1. α-cristobalite SiO2(101) with 4.9 single silanols per nm², band of the Si-O stretch of O bonded to Si and Y (the lower in wavenumber of 2 such; one mode per cell) at the reacting site after the step Y-O-H* + HfCl4 → Y-O-HfCl3* + HCl (earlier: YCp3 binds at O-H and loses Cp as CpH, then H2O replaces the grafted group's Cp with OH, releasing CpH (twice)), 1.6 nm² cell: rev-vdW-DF2 (remark: such values missed their lab check in r2SCAN+rVV10; one OH had gained or lost an atom beforehand, which the equation doesn't show; the product may have lower forms) band position (harmonic approximation) 998 cm⁻¹
2. bare Ir(111) surface, band of the symmetric C-H stretch of CH3 bonded to Ga (2 modes per cell) at the reacting site after the step GaMe3 → GaMe2* + Me*, 1.0 nm² cell: rev-vdW-DF2 (remark: such values missed their lab check in r2SCAN+rVV10; the product may have lower forms) intensity-weighted band center in the harmonic approximation 2927 cm⁻¹
3. HfZrO4 (hafnium zirconate) [#7], Si_Hf–Al_Hf center, polar orthorhombic phase, Hf and Zr in alternate (001) planes, charge -1, C1 symmetry, local vibrational mode: the highest of 3: r²SCAN (remark: its lab check passed, but had no case like this) harmonic wavenumber ν̃ 913 cm⁻¹, wavenumber ν̃ in the harmonic approximation (Si-30 replacing Si-28 on the defect's Si site) 902 cm⁻¹, ¹⁸O-labelled mode wavenumber in the harmonic approximation (label replacing one ¹⁶O at 1.64 Å from the Si of the defect) 901 cm⁻¹
4. 2×1-reconstructed (100) face of silicon with each row consisting of identically oriented OH–Si–Si–H dimers, band of the Si-O stretch of O bonded to Hf and Si (mixed with the symmetric Hf-O stretch of O bonded to Hf and Si; the higher in wavenumber of 2 such; one mode per cell) at the reacting site after the step O-H* + O-HfCl3* → (O)2HfCl2* + HCl (earlier: HfCl4 binds at O-H and loses Cl as HCl), 1.2 nm² cell: GGA-PBEsol (remark: the product may have lower forms) band position (harmonic approximation) 922 cm⁻¹
5. β-Si3N4(0001) with 6.0 NH2 and 6.0 NH per nm², band of the Si-N stretch of NH2 bonded to Hf and Si (the higher in wavenumber of 2 such; one mode per cell) at the reacting site after the step N-H* + N-Hf(NH2)3* → (N)2Hf(NH2)2* + NH3 (earlier: HfCl4 binds at N-H and loses Cl as HCl, then NH3 replaces the grafted group's Cl with NH2, releasing HCl (three times)), 1.5 nm² cell: rev-vdW-DF2 (remark: such values missed their lab check in r2SCAN+rVV10; the product may have lower forms) band position (harmonic approximation) 786 cm⁻¹
6. wurtzite gallium mononitride, Mn_Ga–Mg_Ga center, charge -1, Cs symmetry, local vibrational mode: the 3rd highest of 4, in a phonon gap: HSE06 at r²SCAN's lattice (remark: its lab check passed, but had no case like this) harmonic wavenumber ν̃ 364 cm⁻¹
7. bare m-HfO2(-111), band of the Si-O stretch of O bonded to two Hf and Si (mixed with the skeletal bend at Si bonded to three C and O; one mode per cell) at the reacting site after the step SiMe3Cl → SiMe3* + Cl*, 1.3 nm² cell: r²SCAN+rVV10 (remark: such values missed their lab check in r2SCAN+rVV10; the product may have lower forms) band position (harmonic approximation) 880 cm⁻¹, vibrational wavenumber in the harmonic approximation with hydrogen exchanged for deuterium 865 cm⁻¹
8. cassiterite (tin(IV) oxide), Zn_Sn–N_O center, charge +3, C1 symmetry, local vibrational mode: the 3rd highest of 3: r²SCAN (remark: its lab check passed, but had no case like this; may lie within the host's longitudinal optical band) harmonic wavenumber ν̃ 816 cm⁻¹, harmonic LVM frequency (defect nitrogen as ¹⁵N instead of ¹⁴N) 812 cm⁻¹
9. amorphous InGaZnO4 with a surface OH density of 6.9 nm⁻², band of the skeletal bend at SiH2 bonded to N and O (mixed with the skeletal bend at C bonded to three C and N; rock of CH3 bonded to C; one mode per cell) at the reacting site before the step O-H* + O-SiH2(NHtBu)* → (O)2SiH2* + tBuNH2 (earlier: SiH2(NHtBu)2 binds at O-H and loses NHtBu as tBuNH2), 1.2 nm² cell: GGA-PBEsol (remark: such values missed their lab check in r2SCAN+rVV10; one small patch, and a learned potential made the glass) band position (harmonic approximation) 496 cm⁻¹
10. 3C-carborundum [#216], H_i–P_Si center, 3C polytype, charge 0, C3v symmetry, local vibrational mode: the highest of 4 found about its light atoms, 2-fold degenerate: RPBE at r²SCAN's lattice (remark: the defect has a further local mode, which wasn't calculated) harmonic wavenumber ν̃ 1427 cm⁻¹
11. hydroxyl-terminated α-Al2O3(0001) (15.3 μ-OH/nm²), band of the O-H stretch of hydrogen-bonded OH bonded to two Al (the higher in wavenumber of 2 such; one mode per cell) at the reacting site after the step O-SiMe3* + ZnEt2 → O-ZnEt* + SiMe3Et (earlier: SiMe3(NMe2) binds at O-H and loses NMe2 as HNMe2), 1.4 nm² cell: r²SCAN+rVV10 (remark: such values missed their lab check in r2SCAN+rVV10; the product may have lower forms) band position (harmonic approximation) 3751 cm⁻¹, vibrational wavenumber in the harmonic approximation with hydrogen exchanged for deuterium 2727 cm⁻¹
12. germanium-I, S_Ge–B_Ge center, at the measured lattice, charge +1, C3v symmetry, local vibrational mode: the 2nd highest of 2: RPBE harmonic wavenumber for a supercell of 64 lattice sites with single-k-point sampling 300 cm⁻¹
13. 2H-tungsten(IV) sulfide, H_i–Cl_S center, 2H polytype, at the measured lattice, charge 0, Cs symmetry, local vibrational mode: the highest of 6, mainly a stretch of W-H: GGA-PBEsol harmonic wavenumber ν̃ 2218 cm⁻¹
14. AlN(10-10), with one OH on each top Al and one H on each top N, band of the bend of OH bonded to Al (mixed with the Al-O stretch of OH bonded to Al; one mode per cell) at the reacting site after the step O-H* + SiMe3(NMe2) → O-SiMe3* + HNMe2, 0.9 nm² cell: GGA-PBEsol (remark: the product may have lower forms) band position (harmonic approximation) 721 cm⁻¹